Calculated properties

Q: What does DLPNO-CCSD(T)/CBS//B3LYP-D4 plus ωB97M-V/SMD solvation give for the aqueous oxidation of the Si-Si bond of SiF3-SiH2BH3⁻ (a cluster model of boron-doped silicon) by H2O2 (3 further explicit waters, etchant at 1 mol/L, multistep oxidation) (remark: this method missed its lab check; in ωB97M-V/SMD it lies below a neighboring minimum, so is no barrier from that side)?
A: The ΔG$_{TS1}$ referenced to the separate reactants (Si–O bond making and H transfer, T = 25 °C) is 64.1 kJ/mol.

Task: estimate the r2SCAN on HSE06 geometries result for the ($\mathrm{Zr_{Al}}$–$\mathrm{Zr_{Al}}$) defect complex in wurtzite aluminum nitride (charge +1, spin 1/2, about Cs symmetry, nucleus: Zr with 4 N at 2.04 to 2.09 Å, part of the defect and with the most spin, mean of 2 alike) (remark: not checked against measurements).
Answer: quadrupolar coupling constant of ⁹¹Zr 35.4 MHz

Q: What does RPBE give for Si diffusion along the Σ5 (310)[001] symmetric tilt grain boundary in fcc Al (remark: the same calculation in r2SCAN missed its lab check)?
A: The energy of substitutional Si above the most favourable Si configuration there is 0.00 eV, the relative stability of the Si_Al–V_Al pair (energy above the most stable Si state there) is 0.43 eV and the Si interstitial(cy) energy relative to the Si ground-state configuration there is 0.12 eV.

Task: estimate the rev-vdW-DF2 result for N diffusion toward the bulk at the Ru(10-10) surface (the most weakly bound atom of an adsorbed layer of 4.3 N atoms/nm² (3 per cell), with the others left on the surface, from its most stable site up to 2.15 Å deep to that 2.15 to 4.3 Å deep) (remark: not checked against measurements).
Answer: ZPE-uncorrected overall barrier 2.19 eV, ZPE(TS) − ZPE(IS) 0 eV and frequency prefactor evaluated at 300 °C 5.6e+12 s⁻¹

Q: What does harmonic transition-state theory on rev-vdW-DF2 give for the dissociation of adsorbed Ni(CO)$_{4}$ into adsorbed Ni(CO)$_{3}$ and CO on Si-terminated NiSi$_{2}$(111) with 5.2 preadsorbed H atoms per nm² (1.15 nm² cell) (remark: this method missed its lab check on clean surfaces' barriers; any barrier to entering the layer is left out; may be too fast, as any rise to the separated fragments isn't counted)?
A: The log10 of the probability of reaction per impinging gas molecule at 300 °C, provided the layer does not block it is -4.6.

Q: What does rev-vdW-DF2 give for Et3Ga on the bare (100) face of Cu (coverage 0.99 per nm², intact) (remark: partly dissociated, with a bond stretched by over 18%)?
A: The minimum Ga-Cu distance between adsorbate Ga and surface Cu is 2.54 Å.

Task: estimate the LAK with a full core hole on r2SCAN geometries result for an O atom (neighbours Ga at 1.86 Å (which has 4 O), In at 2.04 Å (5 O), In at 2.31 Å (5 O); 1.98 Å from the defect) at an O vacancy (charge +2; the missing O was bonded to 1 In and 2 Ga; nearest metals Ga at 2.2 Å, In at 2.2 Å, Ga at 2.8 Å, Zn at 3.0 Å and In at 3.1 Å) in amorphous In-Ga-Zn oxide (In:Ga:Zn = 2:3:1) (1 eV broadening, energy scale calibrated to ZnO's measured peak) (remark: not checked against measurements; a learned potential made the glass).
Answer: maximum cross-section σ$_{max}$ of the 1st of 4 O K-edge absorption peaks 1.19 Mb, O K-edge absorption cross section at the 2nd of 4 peaks 0.61 Mb, photoabsorption cross-section σ at the 3rd of 4 O K-edge peaks 0.58 Mb and O K-edge XAS peak cross-section (peak 4 of 4) 0.44 Mb

Task: estimate the ωB97X-D3(BJ) result for the complex of Re(C$_{2}$H$_{5}$)F$_{5}$ with Al(C$_{2}$H$_{5}$)$_{2}$F formed when ReF$_{6}$ and Al(C$_{2}$H$_{5}$)$_{3}$ exchange ligands in the gas phase (doublet).
Answer: Al-F internuclear distance for the bond formed in going from reactants to products 1.84 Å and MBO of the Al–F bond that forms in the reaction 0.54

Task: estimate the DFT (r2SCAN) result for an O atom (bonded to 2 Ga and 1 Zn at 1.83 to 1.97 Å) in Ga-Zn-O in the amorphous phase (Ga:Zn at. ratio 1:1) (defect-free, quenched sample 4) (remark: such values missed their lab check; a learned potential made the glass).
Answer: nuclear quadrupole coupling constant C_Q of ¹⁷O 4.70 MHz and asymmetry parameter of the nuclear quadrupole interaction 0.71

Q: What does LAK + defect scattering theory give for the ($\mathrm{V_{Si}}$–$\mathrm{O_{i}}$) defect complex in RuSi (ruthenium monosilicide) [Pm-3m, cubic] (remark: not checked against measurements)?
A: The residual resistivity per atomic percent in the dilute limit is 36.9 μΩ cm per at.%.

Task: estimate the optB86b-vdW on r2SCAN geometries result for migration of the Mg interstitial in niobium nitride (Nb$_{4}$N$_{3}$) [I4/mmm, tetragonal] (remark: not checked against measurements).
Answer: E$_{m}$ in the (001) plane 2.50 eV, activation energy for migration in three dimensions 3.24 eV and dissolution energy of Mg at the rate-limiting saddle point (reference: bulk magnesium) 9.08 eV

Task: estimate the r2SCAN+rVV10 result for the reaction In-O + H2S → In-SH + H-O of one molecule with one In-O bond in a-In$_{2}$O$_{3}$ (at one 2.32 Å bond picked for a low product, with the attacked In bonded to 5 O, and the leaving O to 4 In at angles of 90°, 105° and 135° to the bond, in the product) (remark: a learned potential made the glass; other bonds change too; the molecule falls apart with no barrier).
Answer: interatomic distance from the attacked In center to the leaving-group O 3.73 Å, In–S distance (attacked atom to the molecule's S) 2.54 Å, distance between the attacking molecule's sulfur and the transferring hydrogen 2.65 Å and distance between the leaving-group oxygen and the transferring hydrogen 1.00 Å